DFT results

compound & space group & case & theory & remark & result \\
\hline
monoclinic VMoH & Cm, no. 8 & - & AM05 & - & bulk elastic modulus 239 GPa \\
MnNiP & Pnma & (010) surface, 6.9 Å film & PBE & - & DOS near E$_F$ (about ±0.2 eV) 0.812 states/eV per atom; spin polarization near the Fermi level -17.74 %; largest atomic spin magnetic moment 3.331 μ_B \\
Ga2Al3P3As2 & Imm2 & - & PBE0@PBE & - & theoretical band-gap energy 2.80 eV \\
cubic ZrV & Pm$\bar{3}$m, no. 221 & - & revPBE & doubtful: it includes the strain energy of another functional's geometry & mixing enthalpy (reference states: V and Zr, both in space group Im$\bar{3}$m) 114.4 meV atom⁻¹ \\